At the a collision-limit estimate on ωB97M-V//PBE0-D3(BJ) level, the gas-phase reaction Co(CF3)(CO)4 → Co(CO)4 + CF3 (remark: not checked against measurements) shows a log10 of an upper bound on the high-pressure rate constant in s⁻¹ at 200 °C of -3.2, a log10 of an upper bound on the high-pressure rate constant in s⁻¹ at 300 °C of 0.9 and a log10 of an upper bound on the high-pressure rate constant in s⁻¹ at 400 °C of 3.7. According to r2SCAN with semicore states, an O atom (bonded to 2 In, 1 Ga and 1 Zn at 2.02 to 2.24 Å) in a-InGaZnO4 (cooling rate 270 K/ps) (non-defective cell, melt-quench realization 3) (remark: such values missed their lab check; a learned potential made the glass) has a nuclear quadrupole coupling constant C_Q of ¹⁷O of -2.40 MHz. According to r2SCAN + T-matrix and Boltzmann transport, a Gd_C center in diamond (C) (charge state -1, free-carrier scattering neglected) (remark: this method missed its lab check on dopants that give free carriers) has a κph (T = 300 K, n_def = 1 × 10¹⁷ cm⁻³) of 2270 W/(m·K), a κph (T = 300 K, n_def = 1 × 10¹⁸ cm⁻³) of 2050 W/(m·K), a phononic thermal conductivity at 300 K with 1 × 10¹⁹ defects per cubic centimetre of 1300 W/(m·K), a lattice heat conductivity for 1 × 10²⁰ defects per cubic centimetre at 300 K of 349 W/(m·K) and a lattice thermal conductivity κL (300 K, 1e21 defects/cm³) of 61.4 W/(m·K). At the DFT-PBEsol level, a Hf_C center in 4H-SiC (4H crystal, +2 charged defect, Hf relaxes away from the C h-site, interstitial-like with an adjacent vacancy) (remark: from a small supercell, whose images affect the defect strongly) shows a smallest eigenvalue of the on-site force-constant matrix of Hf of 23.7 eV/Å², an intermediate principal on-site spring constant k_mid of hafnium of 33.7 eV/Å² and a largest eigenvalue of the on-site force-constant matrix of Hf of 38.0 eV/Å². At the DFT-r2SCAN level, P63mc GaN containing 2.7×10²¹ cm⁻³ of Si_Ga substitutional defects (6.25% of Ga sites) (periodic dopants in the neutral charge state, lattice vectors of the r2SCAN-relaxed undoped host, spin-orbit effects omitted) (remark: the same calculation in HSE06 missed its lab check) shows a theoretical change in the gap between the host-like VBM and CBM on doping of -0.085 eV. At the PBE0-D3(BJ) level, the gas-phase reaction AlCl2(NMe2) → AlCl2 + NMe2 (remark: not checked against measurements) shows a bond dissociation enthalpy at 298 K of 368.1 kJ mol⁻¹ and a ΔS_rxn at 298 K and 1 bar of 190 J/(mol K). According to TASK on r2SCAN+rVV10 geometries, 2H-stacked WS2 (P63/mmc) in which bromine substitutes for 2.08% of the sulfur atoms (impurity density 7.7×10²⁰ cm⁻³) (neutral dopants periodically arranged in the layered bulk, cell fixed to the undoped r2SCAN+rVV10 one, spin-orbit interaction omitted) (remark: not checked against measurements; its carriers are neither clearly free nor bound; the conduction band edge is ill-defined) has a shift on doping of the fourth-lowest level into which the conduction band edge splits (majority spin) of 0.043 eV and a spectral weight of the fourth-lowest level into which the conduction band edge splits (majority spin) of 11 %. At the r2SCAN on r2SCAN+rVV10 geometries level, a surface Ni atom (bonded to 4 Si, and to 2 C of the adsorbate; 0.2 Å above the adsorbate-free surface's top heavy atom) beside intact adsorbed acetylacetone (enol) on clean NiSi(010) (Pnma setting, b the shortest axis) (surface coverage 0.89 nm⁻²) (remark: the thin slab distorts; the surface is metastable, as it has a lower form) shows a ground-state partial charge on Ni from Bader analysis of -0.35 e and a final-state Bader charge of Ni, including the core-hole charge of 0.00 e. According to r2SCAN+rVV10, one H2O molecule in SiO2 (amorphous) (deepest energy well in a single cell, centered 2.75 Å from the closest atom of the undisturbed matrix, with a closest contact of 1.89 Å between H and O) (remark: not checked against measurements; a learned potential made the glass) has an incorporation energy relative to the isolated gas species (negative if bound) of -0.51 eV and a zero-point correction to the dissolution energy of 0.09 eV. At the transition-state theory on r2SCAN+rVV10 level, the etch step CF3I(g) → CF3 (on 1 O) + I (on 2 Hf) (CF3I breaking its C-I bond) on bare monoclinic HfO2(001) (1.06 nm² cell) (remark: not checked against measurements; the surface is metastable, as it has a lower form) shows a base-10 logarithm of the forward rate per unoccupied site in s⁻¹, from the gas at 1 Torr, 250 °C of -7.5, a base-10 logarithm of the forward rate per unoccupied site in s⁻¹, from the gas at 1 Torr, 600 °C of -3.9, a log10(k/s⁻¹) from the adsorbed state at 25 °C of -14.6, a log10(k/s⁻¹) from the adsorbed state at 250 °C of -3.0 and a log10(k/s⁻¹) from the adsorbed state at 600 °C of 3.1. According to RPBE//r2SCAN+rVV10, the reaction SiMe3(NMe2) → SiMe3* + NMe2* (SiMe3(NMe2) = (dimethylamino)trimethylsilane) on (2×1) oxygen-covered W(110) surface (½ ML in threefold sites) (A = 1.13 nm² per cell) (remark: r2SCAN+rVV10 missed its lab check on barriers) has an energy barrier with respect to the adsorbed state of 1.46 eV and an energy of the transition state with respect to the separated reactants of 1.95 eV. According to PBEsol on HSE06 geometries, N on O's site in theta-Al2O3 in C2/m (charge 0, spin 1/2, on the O site with 3 Al at a mean 1.79 Å, about Cs symmetry, nucleus: N with 3 Al at 1.82 to 1.91 Å, part of the defect and with the most spin) has a ¹⁴N isotropic hyperfine coupling constant of 18.6 MHz, a dipolar hyperfine coupling T of ¹⁴N (A∥ = A_iso + 2T) of 36.3 MHz, a ¹⁴N quadrupole coupling constant e²qQ/h of 5.15 MHz and a site spin magnetisation (Voronoi-cell integration) of 0.779 electrons. According to DFT (LDA), Sc-doped wurtzite AlN with Sc on 41.7% of cation sites ((0001) growth plane, +2% biaxial strain, disorder represented by a single quasi-random Al28Sc20N48 supercell) (remark: not checked against measurements) has a longitudinal acoustic velocity along c (open circuit) of 7.83 km s⁻¹. At the ωB97M-V//ωB97X-D3(BJ) level, gaseous GaH3(py) (name: trihydrido(pyridine)gallium) (remark: not checked against measurements) shows a vertical ionization potential of 9.52 eV, an IE_ad of 8.46 eV, a vertical electron affinity of 0.19 eV, an adiabatic electron affinity (AEA) of 0.60 eV and an anion vertical detachment energy of 0.85 eV. According to RPBE, the Σ51 (117)[1-10] symmetric tilt grain boundary in CsCl-type RhAl (remark: not checked against measurements) has a work of separation, W_sep of 3.06 J m-2. According to RPBE//r2SCAN+rVV10, the reaction CoCp(CO)2 → Co(C5H5)(CO)* + CO* (dissociative adsorption) on clean rhodium (111) surface (A = 0.99 nm² per surface cell) (remark: r2SCAN+rVV10 missed its lab check on barriers; its electronic state is in doubt; r2SCAN+rVV10's magnetism here may be an artefact) has an activation energy with respect to the adsorbed reactant of 0.05 eV, an ETS − E(separated reactants) of -0.99 eV and an activation energy of the reverse reaction of 0.52 eV. According to r2SCAN+rVV10, the reaction Hf(NMe2)4 → Hf(NMe2)3* + NMe2* (Hf(NMe2)4 = tetrakis(dimethylamido)hafnium) at a full inhibitor layer of acetic acid (bound by AcOH → C2H3O2* + ½ H2; 7.6 per nm²), less one molecule per cell, on bare Ru(0001) (1.57 nm² cell) (remark: not checked against measurements; a surface atom is drawn up, over an unknown barrier; from a constrained structure, not a true saddle) has an energy of the transition state with respect to the separated reactants of 4.22 eV, an energy barrier with respect to the adsorbed state of 4.84 eV and a change in transition-state energy on inhibition, inhibited minus uninhibited, most favourable site on each surface of 7.42 eV. According to r2SCAN on r2SCAN+rVV10 geometries, a C atom (in C6H13S; bonded to 2 H, C and S) of reacted HexSH (split into C6H13S (on Mo) and H (on Mo)) on Mo(110) slab with a p(2×1) array of O adatoms in threefold-coordinated hollows (½ monolayer) (surface coverage 0.89 nm⁻²) (remark: other products may be lower) has a ground-state partial charge on C from Bader analysis of -0.13 e, a final-state Bader charge of C, including the core-hole charge of -1.07 e and an extra electrons in the adsorbate's Bader volumes with the core hole relative to the ground state (overestimate of charge transfer) of 0.68. According to RPBE//r2SCAN+rVV10, the etch step (*Si)2(*SiCl)SiCl → the surface without it + SiCl2(g) (SiCl2 leaving, with its neighbour's Cl) on Si(100) 2×1 with both atoms of every dimer bearing one Cl (surface area of 1.18 nm² per cell) (remark: not checked against measurements) has a reaction energy (to separated products), optimal site found of 4.01 eV. According to DFT-r2SCAN, a Zn atom (bonded to 3 O and 1 H; to 4 O without the defect; 1.72 Å from the defect) at an O vacancy holding one H (charge +1; as H on metal; the missing O was bonded to 1 In, 1 Ga and 2 Zn; nearest metals Zn at 1.9 Å, Zn at 1.9 Å, In at 2.3 Å, Ga at 2.9 Å and Ga at 3.6 Å) in amorphous In-Ga-Zn oxide (In:Ga:Zn = 1:1:2) (remark: such values missed their lab check; a learned potential made the glass) has an electric quadrupole interaction constant C_Q(⁶⁷Zn) of -9.2 MHz and an EFG asymmetry parameter η of 0.47. At the harmonic transition-state theory on r2SCAN+rVV10//rev-vdW-DF2 level, the elementary step CH3I* → CH3* + I* on Si-terminated MoSi2(10-11) (hexagonal phase) (remark: the same calculation in rev-vdW-DF2 missed its lab check on barriers) shows a log10 of the forward rate constant in s⁻¹ at 200 °C of 5.1, a log10 of the forward rate constant in s⁻¹ at 300 °C of 6.3, a log10 of the forward rate constant in s⁻¹ at 400 °C of 7.1 and a log10 of the probability of reaction per surface impingement from the gas at 300 °C of -4.4. According to HSE06-D3(BJ)//r2SCAN+rVV10, the reaction AlCl3(g) + NH2* → NH(AlCl2)* + HCl(g) (exchange with a surface group; the two bonds swap partners) at a surface Ga atom on H-precovered GaN(0001), reaction site excepted (three out of four top-layer atoms carry H, as does an Ga next to the site, 1.05 nm² simulation cell) (remark: not checked against measurements; the surface rearranged as it relaxed) has an energy of adsorption before reaction, with negative values for bound states of -2.91 eV, a reaction energy ΔE, separated reactants → separated products of -0.65 eV, a reaction energy excluding product desorption (separated reactants to adsorbed products) of -0.93 eV and a product desorption energy of 0.28 eV. At the PBEsol (partly with r2SCAN force constants) + T-matrix and Boltzmann transport level, interstitial Li in zinc-blende GeSi in F-43m (ordered model, charge +1, no free-carrier scattering) (remark: the same calculation in r2SCAN missed its lab check on dopants that give free carriers; the real, disordered material conducts heat much less well) shows a critical defect density nc for a 10% loss of lattice thermal conductivity (LTC) at 300 K of 5.3e+19 per cm³. According to ωB97M-V//ωB97X-D3(BJ), the cleavage of an isolated Fe(NO)⁻ ion into Fe⁻ and neutral NO (remark: not checked against measurements; spin-contaminated) has a D(0 K) of 2.12 eV.